Computed values

crystal  symmetry  case  functional  remark  result
SrCuSb  P63/mmc  (11-20) surface, 6.7 Å film  PBEsol  -  ionization energy 3.8 eV
Sc3RuPt2  P-3m1  -  r2SCAN+SOC  -  density of states within about 0.2 eV of the Fermi level 0.582 states/eV per atom
orthorhombic Cu4Zn2SnGeSe8  Amm2, orthorhombic  -  r2SCAN  -  energy of mixing from Cu2ZnSnSe4 and Cu2ZnGeSe4 in the I-42m structure 3.545 meV/atom
InAl7As8  R3m  Ga substituting for Al (site 2 of 7), 1 in 21  HSE06  doubtful: it includes the strain energy of another functional's geometry  substitution energy 0.4 eV
cubic Ti3Sn  Pm-3m, cubic  Sb substituting for Sn (Sb_Sn), 1-in-8 replacement  LDA  -  density of states within about 0.4 eV of the Fermi level 1.542 states/eV per atom
rhombohedral Y2Sc4InN7  R-3m, rhombohedral  neutral Y vacancy defect (Vac_Y), 42-atom host supercell  PBE0  doubtful: the moment doesn't fit the electron count, so bands are partly filled on this k-mesh  computed widest gap near the Fermi level 1.193 eV; computed gap between filled and empty levels 0.000 eV; net spin moment of the cell 2.5 μB; largest spin moment on one atom 0.552 μB
orthorhombic NbPtAu  Cmcm, orthorhombic  -  r2SCAN  -  volume 16 Å³ per atom
monoclinic Sr2Bi2O2Te3 (010) surface  C2/m, monoclinic  4.2 Å thick film  HISS+SOC  -  computed smallest direct gap 2.130 eV
rhombohedral MnIr2Al4 (0001) surface  R-3m, rhombohedral  6.7 Å thick film  PBEsol  -  surface energy 1.8 J/m²
Ca2Pd2Ag  Immm  (100) surface, 6.7 Å film  r2SCAN+SOC  -  work function 3.5 eV
Y3ZrAs4  Cmmm  Sb substituting for As (next to 4 Y and 2 Zr), 1 in 16  HSE06  -  substitution energy 1.1 eV
trigonal Ca3AuAl3Ge2  P31m, trigonal  -  r2SCAN  -  density of states within about 0.4 eV of the Fermi level 0.175 states/eV per atom
orthorhombic Ru5Ir6Co (001) surface  Immm, orthorhombic  5.7 Å thick film  r2SCAN  doubtful  mean distance to the nearest neighbour 2.623 Å; distance between the film's outermost nuclei 3.715 Å; shortest distance between two atoms 2.607 Å
tetragonal URh2Ge2 (100) surface  P4/nmm, tetragonal  6.2 Å thick film  HSE03  not the ground state  density of states within about 0.2 eV of the Fermi level 0.445 states/eV per atom; spin polarisation near the Fermi level 9.53 %
cubic RhP3  Im-3, cubic  Ru substituting for Rh (Ru_Rh), 1-in-8 replacement  HSE06  -  density of states within about 0.4 eV of the Fermi level 0.093 states/eV per atom
theta-CuGa2 (001) surface  -  11.5 Å thick film  HSE06  -  computed band gap 0.0 eV